DFT results

gas-phase dissociative ionization e⁻ + Si(vinyl)Cl → Si(vinyl) + Cl⁺ + 2 e⁻ by B2GP-PLYP-D3(BJ)//ωB97X-D3(BJ) (remark: not checked against measurements) → thermochemical threshold energy at 0 K 17.40 eV
the gas-phase dissociative electron attachment e⁻ + AsH2(CF3) → AsH2 + CF3⁻ by B2GP-PLYP-D3(BJ)//ωB97X-D3(BJ) (remark: not checked against measurements) → thermochemical threshold energy at 0 K 0.98 eV
the gas-phase dissociative ionization e⁻ + RhCp(CO)(CNMe) → Rh(CO)(CNMe) + Cp⁺ + 2 e⁻, CNMe: methyl isocyanide by PBE0-D3(BJ)//ωB97X-D3(BJ) (remark: not checked against measurements) → thermochemical threshold energy at 0 K 11.75 eV
the gas-phase dissociative electron attachment e⁻ + InClI2 → InClI⁻ + I by r²SCAN-D4//ωB97X-D3(BJ) (remark: not checked against measurements) → thermochemical threshold energy at 0 K -0.66 eV
electron-impact fragmentation of AsH(NH2) gas into the cation As(NH2)⁺ and the atomic anion H⁻ by B2GP-PLYP-D3(BJ)//ωB97X-D3(BJ) (remark: not checked against measurements) → thermochemical threshold energy at 0 K 9.76 eV
gas-phase dissociative electron attachment e⁻ + BH2(SMe) → BH(SMe) + H⁻ by PBE0-D3(BJ)//ωB97X-D3(BJ) (remark: not checked against measurements) → thermochemical threshold energy at 0 K 3.64 eV
the gas-phase ion-pair formation e⁻ + SeCl(NH2) → SeCl⁺ + NH2⁻ + e⁻ by B2GP-PLYP-D3(BJ)//ωB97X-D3(BJ) (remark: not checked against measurements) → thermochemical threshold energy at 0 K 11.17 eV
electron-impact fragmentation of SbHCl2 gas into the cation SbHCl⁺ and the atomic anion Cl⁻ by B2GP-PLYP-D3(BJ)//ωB97X-D3(BJ) (remark: not checked against measurements) → thermochemical threshold energy at 0 K 8.17 eV
gas-phase dissociative ionization e⁻ + InEtCl2 → InEtCl⁺ + Cl + 2 e⁻ by PBE0-D3(BJ)//ωB97X-D3(BJ) (remark: not checked against measurements) → thermochemical threshold energy at 0 K 10.66 eV
the gas-phase dissociative electron attachment e⁻ + PMe3 → PMe2⁻ + CH3 by PBE0-D3(BJ)//ωB97X-D3(BJ) (remark: not checked against measurements) → thermochemical threshold energy at 0 K 2.55 eV
the gas-phase dissociative ionization e⁻ + Hf(NMe2)3(OEt) → Hf(NMe2)2(OEt)⁺ + NMe2 + 2 e⁻ by B2GP-PLYP-D3(BJ)//ωB97X-D3(BJ) (remark: not checked against measurements) → thermochemical threshold energy at 0 K 9.49 eV
O⁺ fragment ion production via e⁻ + SO2Br → SOBr + O⁺ + 2e⁻ in the gas phase by ωB97M-V//ωB97X-D3(BJ) (remark: not checked against measurements) → thermochemical threshold energy at 0 K 17.48 eV
Cl⁺ fragment ion production via e⁻ + ZrOCl → ZrO + Cl⁺ + 2e⁻ in the gas phase by CCSD(T)//ωB97X-D3(BJ) (remark: not checked against measurements; some of this molecule's thresholds have a large triples correction; a ground state's spin is unsure) → thermochemical threshold energy at 0 K 17.63 eV
gas-phase dissociative ionization e⁻ + Ta(tBu)F4 → TaF4 + tBu⁺ + 2 e⁻ by B2GP-PLYP-D3(BJ)//ωB97X-D3(BJ) (remark: not checked against measurements) → thermochemical threshold energy at 0 K 9.46 eV
H⁺ fragment ion production via e⁻ + AlHCl2 → AlCl2 + H⁺ + 2e⁻ in the gas phase by PBE0-D3(BJ)//ωB97X-D3(BJ) (remark: not checked against measurements) → thermochemical threshold energy at 0 K 16.99 eV
F⁺ fragment ion production via e⁻ + SiF3O → SiOF2 + F⁺ + 2e⁻ in the gas phase by PBE0-D3(BJ)//ωB97X-D3(BJ) (remark: not checked against measurements) → thermochemical threshold energy at 0 K 21.63 eV
gas-phase dissociative electron attachment e⁻ + AlCl2(OtBu) → AlCl2 + OtBu⁻ by B2GP-PLYP-D3(BJ)//ωB97X-D3(BJ) (remark: not checked against measurements) → thermochemical threshold energy at 0 K 3.17 eV
dissociative electron attachment to gas-phase WCl6 yielding Cl⁻ and WCl5 by CCSD(T)//ωB97X-D3(BJ) (remark: not checked against measurements; some of this molecule's thresholds have a large triples correction) → thermochemical threshold energy at 0 K -1.46 eV
gas-phase dissociative ionization e⁻ + GeH2(iBu) → GeH(iBu) + H⁺ + 2 e⁻ by PBE0-D3(BJ)//ωB97X-D3(BJ) (remark: not checked against measurements) → thermochemical threshold energy at 0 K 16.02 eV
reaction IrHF3(g) + e⁻ → IrHF2⁺(g) + F(g) + 2e⁻ by r²SCAN-D4//ωB97X-D3(BJ) (remark: not checked against measurements) → thermochemical threshold energy at 0 K 13.22 eV
gas-phase dissociative electron attachment e⁻ + WOCl4(NHMe2) → WOCl3(NHMe2)⁻ + Cl by r²SCAN-D4//ωB97X-D3(BJ) (remark: not checked against measurements; a ground state's spin is unsure) → thermochemical threshold energy at 0 K 1.32 eV
gas-phase dissociative ionization e⁻ + InMe(SMe) → InMe⁺ + SMe + 2 e⁻ by ωB97M-V//ωB97X-D3(BJ) (remark: not checked against measurements) → thermochemical threshold energy at 0 K 8.95 eV
gas-phase dissociative ionization e⁻ + GaEtCl2 → GaCl2 + C2H5⁺ + 2 e⁻ by ωB97M-V//ωB97X-D3(BJ) (remark: not checked against measurements) → thermochemical threshold energy at 0 K 11.02 eV
gas-phase dissociative electron attachment e⁻ + SnCl2(OMe2) → SnCl(OMe2)⁻ (as loosely held pieces) + Cl by PBE0-D3(BJ)//ωB97X-D3(BJ) (remark: not checked against measurements) → thermochemical threshold energy at 0 K 2.99 eV